{"compound": "single V atom on free-standing monolayer 1H-MoTe2 with one Te of the top layer substituted by O", "system": "at its adsorption site for approach from above, sheet supercell of 63 atoms", "method": "HSE06+rVV10 on r2SCAN+rVV10 geometries", "E_HOMO − E_vac (atom side) [eV]": -4.37, "LUMO energy relative to the vacuum level on the atom's side [eV]": -3.71}
{"compound": "lone strontium atom on a free-standing one-layer 1H-MoS2 membrane with a small pore of two neighbouring missing S columns", "system": "adsorption geometry, 77-atom sheet under periodic boundary conditions", "method": "HSE06+rVV10 on r2SCAN+rVV10 geometries", "E_HOMO − E_vac (atom side) [eV]": -5.08, "LUMO energy relative to the vacuum level on the atom's side [eV]": -4.01}
{"compound": "one Cr atom on free-standing pristine monolayer 1H-WSe2, at 4% biaxial tension", "system": "where it lands, in a periodic sheet of 81 atoms", "method": "r2SCAN+rVV10", "remark": "the spin state depends on the k-mesh", "E_HOMO − E_vac (atom side) [eV]": -4.08, "LUMO energy relative to the vacuum level on the atom's side [eV]": -3.97}
{"compound": "single Zr atom on a pristine 2D InSe sheet, one monolayer thick and freestanding", "system": "adsorption geometry, 64-atom sheet under periodic boundary conditions", "method": "r2SCAN+rVV10", "remark": "the spin state depends on the k-mesh", "E_HOMO − E_vac (atom side) [eV]": -4.01, "LUMO energy relative to the vacuum level on the atom's side [eV]": -3.89}
{"compound": "single In adatom on suspended single-layer 1H-MoS2 containing one S vacancy in its upper face, at 2% biaxial tension", "system": "at its adsorption site for approach from above, sheet supercell of 80 atoms", "method": "r2SCAN+rVV10", "E_HOMO − E_vac (atom side) [eV]": -5.46, "LUMO energy relative to the vacuum level on the atom's side [eV]": -4.87}
{"compound": "single Re atom on free-standing monolayer 1H-WSe2 with one Se of the top layer substituted by O", "system": "at its adsorption site for approach from above, sheet supercell of 81 atoms", "method": "r2SCAN+rVV10", "E_HOMO − E_vac (atom side) [eV]": -4.64, "LUMO energy relative to the vacuum level on the atom's side [eV]": -4.05}
{"compound": "V adatom on a free-standing GaSe monolayer containing a single top-layer Se vacancy", "system": "at its adsorption site for approach from above, sheet supercell of 63 atoms", "method": "r2SCAN+rVV10", "E_HOMO − E_vac (atom side) [eV]": -5.11, "LUMO energy relative to the vacuum level on the atom's side [eV]": -4.22}
{"compound": "single Bi atom on free-standing monolayer 1H-MoTe2 with one Te of the top layer substituted by O", "system": "at its adsorption site for approach from above, sheet supercell of 63 atoms", "method": "HSE06+rVV10 on r2SCAN+rVV10 geometries", "E_HOMO − E_vac (atom side) [eV]": -5.31, "LUMO energy relative to the vacuum level on the atom's side [eV]": -3.89}
{"compound": "single Cs atom on suspended single-layer GaS with one V_S in the top face", "system": "at its adsorption site for approach from above, sheet supercell of 63 atoms", "method": "r2SCAN+rVV10", "E_HOMO − E_vac (atom side) [eV]": -3.70, "LUMO energy relative to the vacuum level on the atom's side [eV]": -3.08}
{"compound": "single Zn atom on free-standing monolayer 1H-MoTe2 with one Te of the top layer substituted by O", "system": "at its adsorption site for approach from above, sheet supercell of 63 atoms", "method": "r2SCAN+rVV10", "E_HOMO − E_vac (atom side) [eV]": -5.21, "LUMO energy relative to the vacuum level on the atom's side [eV]": -4.08}
{"compound": "K single atom on defective free-standing 1H-MoSe2 monolayer with a seven-atom vacancy (1 Mo + its 6 Se neighbours)", "system": "adsorption geometry, 74-atom sheet under periodic boundary conditions", "method": "r2SCAN+rVV10", "E_HOMO − E_vac (atom side) [eV]": -5.10, "LUMO energy relative to the vacuum level on the atom's side [eV]": -4.94}